Calculated properties

* Ba3Ag4Sn2 (C2/m), (010) surface, 4.8 Å film: HISS computed bandgap 0.00 eV
* NbTi$_{2}$Si$_{2}$C$_{5}$ (P3m1, no. 156), neutral C-on-Si antisite ($\mathrm{C_{Si}}$) (site 1 of 2), 30-atom simulation cell: r2SCAN density of electronic states g(E) within roughly 0.4 eV on either side of the Fermi level 0.274 states/eV per atom
* YNi$_{2}$Sb$_{2}$ (P4/nmm, no. 129): PBEsol density of electronic states g(E) within roughly 0.2 eV on either side of the Fermi level 0.414 states/eV per atom
* TaNb$_{3}$W$_{4}$ (Pmmm, no. 47), Mo dopant on a W site ($\mathrm{Mo_{W}}$) (next to 8 Nb), Mo doping level: 6.25%: HSE06 density of electronic states g(E) within roughly 0.4 eV on either side of the Fermi level 0.651 states/eV per atom